According to DFT-r2SCAN, Dy5S4(10-110) (R-3m) has an adsorption energy of whole H2 in r2SCAN of -0.15 eV.